Tl₅Rh₂Cl₁₂ [No. 12] was studied in r2SCAN+rVV10, where its volume equals 25.4 Å³ per atom.